First-principles data

1. BaZnPF (P4/nmm, #129): r2SCAN+rVV10 mass density 5.24 g cm⁻³, formation energy with respect to competing phases -17 meV per atom, cohesion energy 4.22 eV per atom
2. 1T-NbSe2 (P-3m1): r2SCAN+rVV10 mass density 6.30 g cm⁻³, formation energy with respect to competing phases 46 meV per atom, cohesion energy 5.02 eV per atom, DOS(EF) 0.60 per eV per atom; vs experiment: NbSe2 (P63/mmc): density = 6.3 g/cm³
3. MoO3·H2O (P2_1, #4): r²SCAN mass density 3.69 g cm⁻³, formation energy with respect to competing phases 0 meV per atom, cohesion energy 4.73 eV per atom; vs experiment: H2MoO4 (phase not stated): density = 3.112 g/cm³
4. Ho2MgGe2 (P4/mbm, #127): r²SCAN mass density 7.59 g cm⁻³, formation energy with respect to competing phases -26 meV per atom, DOS(EF) 0.24 per eV per atom